Simulation summary

Q: What does vdW-DF give for ordered Sn<sub>0.25</sub>Ge<sub>0.75</sub>Te (space group R3m) (remark: doubtful: it includes the strain energy of another functional's geometry)?
A: The ΔE<sub>mix</sub> vs. R3m GeTe and R3m SnTe is 6.137 meV atom⁻¹.